First-principles data

Task: estimate the r²SCAN+rVV10 result for Tl3BiSn2Te6 in C2/m.
Answer: electrons per atom (filled shells, Tl 6s) 1.8, band centre from the Fermi level (filled shells, Tl 6s) -5.05 eV, electrons per atom (filled shells, Tl 6p) 1.2, electrons per atom (filled shells, Bi 6s) 2.0, band centre from the Fermi level (filled shells, Bi 6s) -10.90 eV and electrons per atom (filled shells, Bi 6p) 2.6

Task: estimate the r²SCAN result for Y2Mg7 in R-3m.
Answer: formation energy -0.04 eV/atom

Task: estimate the r²SCAN result for SrLaGa4 in Immm.
Answer: colour CIELAB (L*) 71, colour CIELAB (a*) 5, colour CIELAB (b*) -5 and colour CIELAB (C*) 7

Task: estimate the r²SCAN+U result for HfV2O6 in C2/m.
Answer: elastic constant (C11) 115 GPa, elastic constant (C12) 25.7 GPa, elastic constant (C13) 87.4 GPa, elastic constant (C22) 208 GPa, elastic constant (C23) 100 GPa and elastic constant (C33) 183 GPa

Q: What does r²SCAN give for Y2CS in R-3m?
A: The shear modulus is 80.5 GPa, the Young's modulus is 194 GPa, the Poisson ratio is 0.21, the density is 4.83 g/cm³, the hydrostatic bulk modulus is 110 GPa and the universal anisotropy index is 0.10.

Q: What does r²SCAN give for La3Ag2Zn in P4/mmm?
A: The shear modulus is 21.0 GPa, the Young's modulus is 55.7 GPa, the Poisson ratio is 0.32, the density is 7.08 g/cm³, the hydrostatic bulk modulus is 53.0 GPa and the universal anisotropy index is 0.45.

Task: estimate the r²SCAN result for La3Ga4Si6 in P-3m1.
Answer: mean Bader charge (La) 1.43 e, mean Bader charge (Ga) 0.16 e and mean Bader charge (Si) -0.82 e

Q: What does r²SCAN give for Zr2V3Ru in R-3m?
A: The field gradient Vzz (Zr) is -0.38 ×10²¹ V/m², the field gradient's asymmetry (Zr) is 0.31, the quadrupole coupling size (Zr) is 1.61 MHz, the highest NQR line (Zr) is 0.475 MHz, the field gradient Vzz (V) is -1.42 ×10²¹ V/m² and the field gradient's asymmetry (V) is 0.08.

Task: estimate the r²SCAN+rVV10 result for SrSnS3 in R-3.
Answer: calculated least direct gap slope with log volume -0.66 eV and hydrostatic bulk modulus 57.7 GPa

Q: What does r²SCAN give for Sc4AsP3 in Cmmm?
A: The band centre from the Fermi level (filled shells, P 3p) is -2.62 eV.

Task: estimate the r²SCAN result for Eu-151 Moessbauer spectrometry of EuH2 in Pnma.
Answer: isomer shift against EuF3 (Eu) -9.8 mm/s, quadrupole coupling (Eu) -8.41 mm/s, field gradient Vzz (Eu) -6.69 ×10²¹ V/m² and field gradient's asymmetry (Eu) 0.94

Task: estimate the r²SCAN+U+rVV10 result for Rb2VBr4 in I4/mmm.
Answer: formation energy -1.65 eV/atom